tetragonal BaTiO3 [P4mm], Ca on Ti's site; r2SCAN meta-GGA (remark: the perfect host is probably unstable at 0 K); Bader charge of the Ca atom in charge state 0: 1.55 e; Bader charge of the Ca atom in charge state -2: 1.52 e
amorphous GaZnO_x (Ga/Zn = 2/1), O atom (neighbours Ga at 1.76 Å (which has 4 O), Ga at 1.77 Å (4 O); 3.58 Å from the defect) at an O vacancy (charge +2; the missing O was bonded to 3 Ga and 1 Zn; nearest metals Ga at 2.4 Å, Ga at 2.4 Å, Ga at 2.5 Å, Zn at 2.7 Å and Zn at 3.0 Å); LAK with a full core hole on r2SCAN geometries (remark: such values missed their lab check; a learned potential made the glass; includes a lasting rearrangement of the glass); O K-edge onset energy relative to that of the same atom in the defect-free cell: -1.39 eV; O K-edge NEXAFS centroid shift referenced to the same atom without the defect: -0.39 eV
acetic acid adsorbed on α-quartz SiO2(10-10) with 7.6 vicinal silanols per nm², adsorbed as the whole molecule, 0.76 per square nanometre; r2SCAN+rVV10 (remark: this method missed its lab check); energy of adsorption, negative when adsorption is favorable: -0.82 eV
α-Al2O3 [R-3c], Cl on O's site next to Zr on Al's site, charge 0, spin 1, about C1 symmetry, nucleus: Al with 6 O at 1.82 to 2.00 Å, 3.72 Å from the atom with the most spin; HSE06 hybrid DFT (remark: the ground state is unsure; the isotropic part lacks core polarization); principal ²⁷Al hyperfine coupling of smallest magnitude: 10.0 MHz; principal ²⁷Al hyperfine coupling of second-largest magnitude: 10.2 MHz; aluminum-27 A-tensor principal value with the largest magnitude: 11.8 MHz
gaseous CF2ClBr, name: bromochlorodifluoromethane; binary-encounter-Bethe (BEB) theory on G0W0 levels//ωB97X-D3(BJ) (remark: not checked against measurements); electron-impact total ionization cross section (TICS) at 12 eV: 0.0896 Å²; electron-impact total ionization cross section (TICS) at 15 eV: 1.11 Å²; electron-impact total ionization cross section (TICS) at 20 eV: 3.21 Å²; electron-impact total ionization cross section (TICS) at 30 eV: 6.60 Å²; electron-impact total ionization cross section (TICS) at 50 eV: 9.72 Å²; electron-impact total ionization cross section (TICS) at 70 eV: 10.6 Å²
bare Al(111), N atom (bonded to 2 C and Ti; one of 2 alike) of intact adsorbed Ti(NMe2)4, coverage 0.91 per nm²; r2SCAN on r2SCAN+rVV10 geometries (remark: partly dissociated, with a bond stretched by over 18%; the hole is probably overscreened in this small cell); QTAIM charge of N in the presence of the core hole, including the hole's charge: -1.17 e; Bader electron gain ΔN of the adsorbate in response to core ionization (overestimates the transferred charge): 0.77
2×1-reconstructed Si(001) with all other surface sites terminated by H, reaction Ga(CH3)2* + H* → GaCH3* + CH4(g) (elimination from an adsorbed fragment; the group's CH3 leaves with the other site's H, and its Ga atom bonds to that site) at neighbouring atoms of two dimers in one row (Si-Ga(CH3)2 and Si-H), calculated in a cell of 2.36 square nanometers; r2SCAN+rVV10; TS bond length of the new C-H bond: 1.48 angstrom; TS bond length of the new Ga-Si bond: 2.90 angstrom; saddle-point distance R(Ga···C) of the bond broken in the reaction: 2.19 angstrom; saddle-point distance R(Si···H) of the bond broken in the reaction: 1.93 angstrom; lower limit of the transition-state imaginary vibrational frequency: 1313 cm⁻¹
aminated (001)-oriented monoclinic HfO2 with surface densities of 3.8 nm⁻² for bridging NH2 and 3.8 nm⁻² for bridging OH, C atom (in C8H25HfN4; bonded to 3 H and N; one of 8 alike) of reacted Hf(NMe2)4 (turned into C8H25HfN4 (with H from the slab, on N and O)), 0.95 nm⁻² coverage; HSE06 ΔSCF on r2SCAN+rVV10 geometries (remark: its lab check passed, but had no case like this; the surface is metastable, as it has a lower form; other products may be lower); C 1s BE (vs. E_vac of the adsorbate-free surface, one-point calibration to experiment): 289.62 eV
wurtzite GaN [P63mc], Cd on Ga's site next to Cd on Ga's site, net spin 3 μB at charge +1 and 2 μB at charge 0; HISS (remark: the spin is unsure; such values missed their lab check); reorganization energy in charge state +1, from the optimized geometry of charge state 0: 0.45 eV; SHR in charge state +1, from the geometry of charge state 0: 12; effective phonon energy ħΩ in charge state +1, along the +1/0 configuration coordinate: 29 meV; reorganization energy in charge state 0, from the optimized geometry of charge state +1: 0.60 eV; SHR in charge state 0, from the geometry of charge state +1: 14; effective phonon energy ħΩ in charge state 0, along the +1/0 configuration coordinate: 35 meV
a-InGaZnO (In:Ga:Zn = 5:1:3), O atom (bonded to 3 In and 1 Zn at 2.12 to 2.48 Å), non-defective cell, melt-quench realization 6; HSE06 on r2SCAN geometries (remark: such values missed their lab check; a learned potential made the glass); C_Q(¹⁷O): 3.16 MHz
H/Ru(0001) (1 ML, fcc hollow), C atom (in C12H33HfN4, which has no bond to the surface; bonded to 2 H, N and C; C-N 1.50 Å, C-C 1.51 Å; one of 3 alike) of reacted Hf(NEtMe)4 (turned into C12H33HfN4 (with H from the slab, with no bond to the surface)), 0.63 nm⁻² coverage; RPBE ΔSCF on r2SCAN+rVV10 geometries (remark: its lab check passed, but had no case like this; other products may be lower; the hole is probably overscreened in this small cell); EB(C 1s) (EF = 0, calibrated to one experimental line): 286.67 eV
cubic Mo [Im-3m, cubic], atomic sulfur adsorbed on the (110) surface, surface: vicinal (5 4 -1), unreconstructed, step direction: [1-11], terrace width: 11.5 Å, coverage: 1 S per 8.1 Å of step, site: terrace center, Mo neighbors: 3 (terrace); DFT (PBEsol) (remark: converged only to about 0.04 eV); work-function shift Δφ with respect to the clean surface: 0.02 eV
normal As–As bond plus one extra O atom near the interface of Al2O3 with As-terminated In0.5Ga0.5As(001), 1.2 Å below the upper Al2O3/As-terminated In0.5Ga0.5As(001) interface (interface 1), in the In0.5Ga0.5As; TASK (remark: one site in one model; one charge is only metastable; the passivant doesn't stay bonded at the defect; the defect moves or rebonds away from this site; a nearby site is lower; a lower state of another sort isn't counted; includes a wider rearrangement of the stack; the same calculation in HSE06 missed its lab check); -1/-2 trap level above the In0.5Ga0.5As valence band edge: -0.89 eV
a-InGaZnO (In:Ga:Zn = 1:4:1), O atom (bonded to 1 In and 2 Ga; 2.97 Å from the defect) at an O vacancy holding two H (charge +2; as one H on metal and a hydroxyl; the missing O was bonded to 2 Ga and 1 Zn; nearest metals Ga at 1.9 Å, Ga at 2.2 Å, Zn at 2.6 Å, Ga at 3.0 Å and Ga at 3.6 Å); LAK on r2SCAN geometries (remark: such values missed their lab check; a learned potential made the glass); C_Q(¹⁷O): 5.11 MHz
diffusion of Ti along the fcc Cu Σ5 (210)[001] symmetric tilt GB; DFT (PBEsol) (remark: the same calculation in r2SCAN missed its lab check); vacancy-mediated migration barrier of substitutional Ti on Cu sites along [001], as an Ti–vacancy pair: 1.02 eV; diffusion barrier of the Ti interstitial or interstitialcy along [001]: 1.43 eV; diffusion barrier of the Ti interstitial or interstitialcy along [1-20]: 1.43 eV
Hf0.5Zr0.5O2 (polar orthorhombic, No. 29) doped with Sr and Nb on 6.25% and 12.5% of the cation sites respectively, cell and ions relaxed to zero stress, single Hf13Zr13Nb4Sr2O64 SQS cell; r2SCAN meta-GGA (remark: not checked against measurements); a: 5.288 angstrom; lattice constant b: 5.065 angstrom; unit-cell parameter c: 5.119 angstrom
clean m-ZrO2(-111), surface O atom (bonded to 2 Zr, and to Sn of the adsorbate; 0.1 Å above the adsorbate-free surface's top heavy atom) beside intact adsorbed Sn(NMe2)4, 0.75 nm⁻² coverage; PBEsol ΔSCF on r2SCAN+rVV10 geometries (remark: its lab check passed, but had no case like this); O 1s BE (vs. E_vac of the adsorbate-free surface, one-point calibration to experiment): 534.67 eV; O 1s chemical shift referenced to the substrate's own O 1s line: -0.67 eV
an O vacancy in amorphous InGaZnO4 (cooled at 3 K/ps), mean over sites; r2SCAN meta-GGA (remark: a learned potential made the glass; not checked against measurements; the RPA puts such levels lower in energy; leaves out sites that trap nothing, so probably too deep for the whole film; some of its traps are shallow in r2SCAN, and may ionise in a larger cell); (2+/0) level's depth below the conduction band minimum: -0.37 eV
near-interface Si vacancy in SiO2/Si0.75Ge0.25(001) with the Si0.75Ge0.25 strained to match Si, in the Si0.75Ge0.25, 3.5 Å away from interface 1; HISS (remark: one site in one model; shallow levels aren't counted; a nearby site is lower; a lower state of another sort isn't counted; includes a wider rearrangement of the stack); equilibrium charge state with EF = E_VBM of Si0.75Ge0.25: 0.00 e; equilibrium charge state with EF at the conduction band edge of Si0.75Ge0.25: -2 e
AlN(10-10) (bare), band of the antisymmetric Al-N stretch of N bonded to three Al and Si (mixed with the skeletal bend at Al bonded to four N; the higher in wavenumber of 2 such; 2 modes per cell) at the reacting site after the step SiMe3(NMe2) → SiMe3* + NMe2*, cell covering 0.9 square nanometres; r2SCAN+rVV10 (remark: the product may have lower forms); average interatomic distance in the bonds that stretch: 1.930 angstrom; Cartesian harmonic force constant k coupling the two atoms along their bond: 6.6 eV/Å²; fraction of the band's vibrational character from the assigned motion: 44 %
amorphous Ga-Zn oxide (Ga:Zn = 5:1), Ga atom (bonded to 4 O and 1 H; to 5 O without the defect; 1.74 Å from the defect) at interstitial H (charge -1; as H on metal; nearest metals Zn at 1.7 Å, Ga at 1.7 Å, Zn at 2.5 Å, Ga at 2.9 Å and Ga at 3.1 Å); r2SCAN meta-GGA (remark: such values missed their lab check; a learned potential made the glass; usually not the lowest form at this charge); ⁷¹Ga C_Q: -24.8 MHz; η (EFG): 0.78
4H-SiC, (C_Si–F_C) defect complex, 4H polytype, charge +2, spin 1/2, on the hexagonal site of Si and the quasi-cubic site of C, about Cs symmetry, nucleus: Si with 4 C at 1.87 to 1.92 Å, 2.69 Å from the atom with the most spin, mean of 2 alike; r2SCAN on HSE06 geometries; net spin within the atom's Voronoi cell: 0.037 electrons
pristine palladium (111) substrate, C atom (in C2H5; bonded to 3 H and C; one of 2 alike) of reacted GaEt3 (split into C2H5Ga (on Pd) and 2 × C2H5 (on Pd)), 0.95 nm⁻² coverage; PBEsol ΔSCF on r2SCAN+rVV10 geometries (remark: not checked against measurements; other products may be lower); ΔBE (C 1s, adsorbate-free surface WF added) vs. C bonded to 3 H and C in TEGa gas: -1.06 eV
Cl-terminated Si0.5Ge0.5(100)-(2×1) (one Cl per dimer atom), surface Ge atom (bonded to H and 3 Si; 2.0 Å below the adsorbate-free surface's top heavy atom) beside reacted SiH3(NiPr2) (split into C6H16ClNSi (with Cl from the slab, with no bond to the surface) and H (on Ge)), 0.82 nm⁻² coverage; PBEsol ΔSCF on r2SCAN+rVV10 geometries (remark: its lab check passed, but had no case like this; one random arrangement of the alloy; a 3p hole stands in for the 3d one; other products may be lower); Ge 3d5/2 BE (vs. E_vac of the adsorbate-free surface, one-point calibration to experiment): 35.03 eV; Ge 3d5/2 chemical shift referenced to the substrate's own Ge 3d5/2 line: 0.07 eV